Crystal  Case  Method  Remark  Core-level Zn 2p binding-energy shift (relative to its element's mean in the defect-free film) [eV]
amorphous oxide of Ga and Zn in the atomic ratio 2:1  Zn atom (with a share of the trapped electrons; neighbours O at 2.03, 2.06 and 2.44 Å; nearest metal Ga at 2.43 Å; 1.74 Å from the defect) at an O vacancy (charge 0; the missing O was bonded to 2 Ga and 1 Zn; nearest metals Ga at 1.7 Å, Zn at 1.7 Å, Ga at 2.4 Å, Ga at 3.2 Å and Ga at 3.5 Å)  LAK ΔSCF on r2SCAN geometries  not checked against measurements; a learned potential made the glass  0.39